Calculated properties

With DFT-r2SCAN, we obtain for AsBa₂CdP (space group Ima2, #46) a ΔE_f of -1.08 eV per atom.
Calculations on Hf2S3Te (space group Pm) with r2SCAN+D3(BJ) yield a ΔE_f of -1.65 eV per atom.